Simulation summary

Formula	Symmetry	System	Method	Remark	Result
beta-trisilicon tetranitride	-	Mg<sub>Si</sub>-Si<sub>N</sub> pair, charge 0, spin 1/2, on the N site with 3 Si at a mean 1.73 Å, about Cs symmetry, nucleus: N with 3 Si at 1.72 to 1.74 Å, 3.68 Å from the atom with the most spin, mean of 2 alike	DD-PBE0 on HSE06 geometries	-	a<sub>iso</sub>(¹⁴N) 9.17 MHz; ¹⁴N anisotropic hyperfine constant b (A∥ = a + 2b) 1.09 MHz; ¹⁴N nuclear quadrupole coupling constant -2.20 MHz; N↑ − N↓ in the atom's Voronoi cell 0.020 electrons
boron nitride	F-43m	Cr<sub>B</sub>, charge -2, spin 5/2, about Td symmetry, nucleus: N with 4 B at 1.53 to 1.58 Å, 4.0 Å from the atom with the most spin, mean of 12 alike	HSE06	-	a<sub>iso</sub>(¹⁴N) 2.00 MHz; ¹⁴N anisotropic hyperfine constant b (A∥ = a + 2b) 0.15 MHz; ¹⁴N nuclear quadrupole coupling constant -0.64 MHz; quadrupolar asymmetry parameter η<sub>Q</sub> 0.03; N↑ − N↓ in the atom's Voronoi cell 0.010 electrons; atomic s spin population ρ<sub>s</sub> (PAW sphere) 0.003 electrons
wurtzite GaN	P63mc	Fe on Ga's site next to S on N's site, charge +1, spin 5/2, about C3v symmetry, nucleus: N with 4 Ga at 1.96 to 1.98 Å, 2.79 Å from the atom with the most spin	r2SCAN on HSE06 geometries	in a test radical the isotropic part was over 25% off the all-electron value	a<sub>iso</sub>(¹⁴N) 1.84 MHz; ¹⁴N anisotropic hyperfine constant b (A∥ = a + 2b) 0.43 MHz
wurtzite AlN	P63mc	Sb on N's site, charge +2, spin 1, about Cs symmetry, nucleus: N with 4 Al at 1.87 to 1.91 Å, 2.99 Å from the atom with the most spin, mean of 2 alike	r2SCAN on HSE06 geometries	in a test radical the isotropic part was over 25% off the all-electron value	a<sub>iso</sub>(¹⁴N) 10.8 MHz; ¹⁴N anisotropic hyperfine constant b (A∥ = a + 2b) 3.21 MHz
hexagonal lanthanum sesquioxide	P-3m1	N<sub>O</sub>-H<sub>i</sub> pair, charge -1, spin 1/2, on the O site with 6 La at a mean 2.73 Å, about C3v symmetry, nucleus: N with 1 H at 1.05 Å and 6 La at 2.67 to 2.83 Å, part of the defect, 1.05 Å from the atom with the most spin	r2SCAN on HSE06 geometries	this charge is never the stable one; in a test radical the isotropic part was over 25% off the all-electron value	a<sub>iso</sub>(¹⁴N) 4.03 MHz; ¹⁴N anisotropic hyperfine constant b (A∥ = a + 2b) 1.86 MHz
rock-salt magnesium monoxide	-	N<sub>O</sub>-Na<sub>Mg</sub> pair, charge -1, spin 1/2, about C4v symmetry, nucleus: N with 5 Mg at 2.10 to 2.12 Å and 1 Na at 2.21 Å, part of the defect and with the most spin	HSE06	-	a<sub>iso</sub>(¹⁴N) 14.5 MHz; ¹⁴N anisotropic hyperfine constant b (A∥ = a + 2b) 37.4 MHz; ¹⁴N nuclear quadrupole coupling constant 6.74 MHz; quadrupolar asymmetry parameter η<sub>Q</sub> 0.00; N↑ − N↓ in the atom's Voronoi cell 0.817 electrons; atomic s spin population ρ<sub>s</sub> (PAW sphere) 0.016 electrons
m-hafnium(IV) oxide	-	Ca<sub>Hf</sub>-N<sub>O</sub> pair, charge +1, spin 1, on the O site with 3 Hf at a mean 2.08 Å, about C1 symmetry, nucleus: N with 1 O at 1.26 Å, 2 Hf at 2.30 to 2.93 Å and 1 Ca at 2.37 Å, part of the defect and with the most spin	HSE06	-	a<sub>iso</sub>(¹⁴N) 24.9 MHz; ¹⁴N anisotropic hyperfine constant b (A∥ = a + 2b) -19.2 MHz; ¹⁴N nuclear quadrupole coupling constant 2.09 MHz; quadrupolar asymmetry parameter η<sub>Q</sub> 0.42; N↑ − N↓ in the atom's Voronoi cell 1.331 electrons; atomic s spin population ρ<sub>s</sub> (PAW sphere) 0.034 electrons
rutile GeO2	P42/mnm	N on O's site next to N on O's site, charge 0, spin 1, about C2h symmetry, nucleus: N with 3 Ge at 1.91 to 1.94 Å, part of the defect and with the most spin, mean of 2 alike	HSE06	-	a<sub>iso</sub>(¹⁴N) 16.9 MHz; ¹⁴N anisotropic hyperfine constant b (A∥ = a + 2b) 21.2 MHz; ¹⁴N nuclear quadrupole coupling constant 3.89 MHz; quadrupolar asymmetry parameter η<sub>Q</sub> 0.08; N↑ − N↓ in the atom's Voronoi cell 0.898 electrons; atomic s spin population ρ<sub>s</sub> (PAW sphere) 0.023 electrons